First-principles data

bixbyite diindium trioxide (Ia$\bar{3}$, cubic), $\mathrm{Mo_{In}}$-$\mathrm{F_{i}}$ complex, charge 0, spin 1, on the In site with 6 O at a mean 2.19 Å, about C1 symmetry, nucleus: In with 6 O at 2.11 to 2.21 Å, 3.41 Å from the atom with the most spin / DFT-HSE06 / quadrupolar coupling constant C$_{Q}$ of ¹¹⁵In 189 MHz / η$_{EFG}$ 0.69 / net spin within the atom's Voronoi cell 0.006 electrons / s-orbital spin population in the atom's PAW sphere 0.005 electrons / l = 1 component of the spin population in the atom's PAW sphere 0.001 electrons